{"compound": "RuTi", "space_group": "Pm-3m", "system": "C trapped at a vacancy of Ti, C next to 4 Ru and 1 Ti", "method": "r2SCAN", "smallest ħω of the three localized C modes in a rigid host lattice [meV]": 48, "C LVM energy (middle of 3 modes, fixed host) [meV]": 51, "energy of the highest of the three local vibrational modes of C in a frozen host lattice [meV]": 51}